Computed values

tetragonal SrPd₂SnSi in P4/nmm / DFT-r2SCAN / Vzz at the Si nucleus: -1.68 ×10²¹ V/m² / (Vxx − Vyy)/Vzz at the Si site: 0.00
monoclinic BaCr(AsO₄)₂ in C2/m / r2SCAN+U / net magnetization: 0.00 μB per atom
SrTh(CN2)3 in R3 / DFT-r2SCAN / number of electrons in occupied 2p states per N atom: 3.9 / VBM-referenced center of mass of the occupied N 2p partial DOS: -2.78 eV
orthorhombic YMg₅Ni₂ in Immm / DFT-r2SCAN / plasma energy: 5.04 eV / r.m.s. Fermi speed: 5.88 ×10⁵ m/s / product of electrical resistivity ρ and carrier mean free path λ: 12.1 ×10⁻¹⁶ Ω m² / ωp,min: 4.70 eV / maximum plasma energy ħω_p: 5.28 eV / product of resistivity and electron mean free path along the most favourable axis: 10.4 ×10⁻¹⁶ Ω m²
cubic TaAl₂₈ in I4̄3m / DFT-r2SCAN / DOS at EF: 0.46 per eV per atom
orthorhombic ErPt in Pnma / DFT-r2SCAN / ρλ product along the least favorable axis: 23.0 ×10⁻¹⁶ Ω m²
orthorhombic Y₃BiTe₂ in Immm / r2SCAN+rVV10 / DOS at EF: 0.47 per eV per atom
orthorhombic strontium zinc oxysulfide in P2₁2₁2₁ / DFT-r2SCAN / Bader volume averaged over Sr sites: 18.0 Å^3 / Bader volume averaged over Zn sites: 11.8 Å^3 / Bader volume averaged over O sites: 15.2 Å^3 / Bader volume averaged over S sites: 30.6 Å^3
cubic Dy₃Cu₃Sb₄ in I4̄3d / DFT-r2SCAN / mean atomic volume: 21.7 Å3/atom
Ra3Bi2O6 in I4/mmm / DFT-r2SCAN / number of electrons in occupied 6s states per Bi atom: 1.6 / VBM-referenced center of mass of the occupied Bi 6s partial DOS: -9.70 eV / number of electrons in occupied 6p states per Bi atom: 1.5 / VBM-referenced center of mass of the occupied Bi 6p partial DOS: -4.90 eV / number of electrons in occupied 2p states per O atom: 5.1 / VBM-referenced center of mass of the occupied O 2p partial DOS: -3.62 eV
tetragonal CrPt₈ in I4/mmm / DFT-r2SCAN / bulk modulus B0: 258 GPa
Ti5NiRh4 in P4/mmm / DFT-r2SCAN / Bader volume averaged over Ti sites: 9.7 Å^3 / Bader volume averaged over Ni sites: 16.5 Å^3 / Bader volume averaged over Rh sites: 20.0 Å^3
monoclinic RbAcW₂O₈ in C2/m / DFT-r2SCAN / mean atomic volume: 15.4 Å3/atom
cubic MgNbNi₄ in F4̄3m / DFT-r2SCAN / heat of formation: -0.18 eV atom⁻¹
monoclinic CsAgIrF₆ in C2 / DFT-HSE06 / calculated direct band gap: 2.17 eV
monoclinic La₄RhSi in C2/c / DFT-r2SCAN / perceptual lightness L*: 79 / color coordinate a*: -1 / CIELAB b*: 4 / C*: 4
orthorhombic Ba₂Rh₃Bi₅ in Ibam / r2SCAN+rVV10 / ρλ product along the least favorable axis: 41.9 ×10⁻¹⁶ Ω m²
tetragonal Zr₅Mn₄Fe in P4/mmm / r2SCAN with spin–orbit coupling / magnetocrystalline anisotropy constant: 0.84 MJ/m³ / magnetic anisotropy energy (MAE): 0.19 meV per magnetic atom / μ₀H_a: 2.9 T / hardness parameter κ: 1.41 / theoretical maximum energy product: 106 kJ/m³ / spin magnetization μ₀M: 0.73 T
monoclinic MgSb₄Se₇ in C2/m / r2SCAN+rVV10 / calculated bandgap: 0.53 eV
tetragonal Nb₂Al in P4₂/mnm / DFT-r2SCAN / mean atomic volume: 17.1 Å3/atom
cubic Fr₂KYF₆ in Fm3̄m / r2SCAN shifted to the HSE06 gap with spin–orbit coupling / direct absorption onset at α = 10 μm⁻¹: 9.07 eV / direct contribution to the absorption coefficient at 589 nm: 0.00 per μm / ideal solar cell efficiency for a 0.5 μm thick absorber with direct absorption only: 0.0 %
monoclinic Sr₂HfMoO₆ in P2₁/c / r2SCAN+U / Bader volume averaged over Sr sites: 16.1 Å^3 / Bader volume averaged over Hf sites: 9.7 Å^3 / Bader volume averaged over Mo sites: 10.3 Å^3 / Bader volume averaged over O sites: 13.4 Å^3
rhombohedral La₂Cu₅Zn₁₂ in R3̄m / DFT-r2SCAN / 450 nm reflectance: 62 % / 550 nm reflectance: 61 % / 633 nm reflectance: 61 % / 650 nm reflectance: 62 %
Na2Nb2Se3S in P3m1 / DFT-HSE06 / calculated direct band gap: 1.28 eV / calculated band gap with SOC: 0.99 eV